{"formula": "SnGeO2", "sg": "P4/nmm", "xc": "HSE06", "calculated band gap [eV]": 1.25}